r²SCAN run on InGaZnO4 (amorphous, low density, 5.53 g/cm³), In atom (bonded to 5 O; 3.66 Å from the defect) at an O vacancy holding two H (charge 0; as two H on metals; the missing O was bonded to 2 In and 2 Zn; nearest metals In at 2.0 Å, Zn at 2.2 Å, In at 2.3 Å, Zn at 2.5 Å and Zn at 3.5 Å) (remark: not checked against measurements; a learned potential made the glass; with the core hole its sign may differ) finished: initial-state In 1s binding-energy shift (relative to its element's mean in the defect-free film) = 0.49 eV, initial-state In 1s binding-energy shift (relative to the same atom without the defect) = -0.29 eV
rev-vdW-DF2 run on SiO2 (amorphous, surface OH: 4.1 nm⁻²), band of the O-H stretch of hydrogen-bonded OH bonded to Si (the 2nd highest in wavenumber of 3 such; one mode per cell) at the reacting site before the step O-H* + SiMe3Cl → O-SiMe3* + HCl, supercell cross-section 1.5 nm² (remark: such values missed their lab check in r2SCAN+rVV10; one small patch, and a learned potential made the glass) finished: harmonic wavenumber = 3444 cm-1